First-principles data

compound; system; theory; remark; result
Mo(110), with half a layer of O in threefold hollows (2×1); "C atom (in CH3; bonded to 3 H, and to 3 Mo of the surface) of reacted AlMe3 (split into C2H6Al (on O) and CH3 (on Mo)), coverage 0.89 per nm²"; RPBE ΔSCF on r2SCAN+rVV10 geometries; "its lab check passed, but had no case like this; other products may be lower"; core-level C 1s binding energy (from the Fermi level, calibrated to one measured line) 283.80 eV
α-Al₂O₃ (0001) (hydroxylated, bridging OH: 15.3 nm⁻²); "C atom (in a molecule with no bond to the surface; bonded to H and 2 C; one of 5 alike) of intact adsorbed aniline, surface concentration Γ = 0.73 nm⁻²"; PBEsol ΔSCF on r2SCAN+rVV10 geometries; -; core-level C 1s binding energy (from the vacuum level of the adsorbate-free surface, calibrated to one measured line) 289.43 eV